Calculated properties

r2SCAN predicts that the (100) facet of orthorhombic TaPt2 [Cmcm] (Pt termination above Ta) has a surface energy per unit area of 2.44 J/m^2.

r2SCAN gives the (102) surface of Ba2SrO3 [Fddd] (ending in BaSrO2 over Ba2O2) a surface energy per unit area of 0.56 J/m^2.